Simulation summary

Calculations on the [VOCl(OH)3]²⁻ dianion in the aqueous phase (distorted trigonal bipyramidal, doublet) with ωB97M-V/SMD//B3LYP-D4 with no outer waters yield an intrinsic atomic orbital partial charge on vanadium of 1.36 e, a Cl ligand charge (IAO) of -0.73 e, an average net charge per OH⁻ ligand from IAO population analysis of -0.62 e, an IAO atomic charge of the oxido ligand of -0.77 e, a partial charge on the most positive H atom from intrinsic atomic orbital analysis of 0.367 e and a V atomic spin density of 1.08.

Calculations on aqueous [VF3(H2O)3]⁻ (octahedral, quartet) with ωB97M-V/SMD//B3LYP-D4 with no outer waters yield an intrinsic atomic orbital partial charge on vanadium of 1.15 e, an average F ligand charge (IAO) of -0.80 e, a mean IAO charge of the aqua ligands of 0.09 e, a partial charge on the most positive H atom from intrinsic atomic orbital analysis of 0.425 e and a V atomic spin density of 2.90.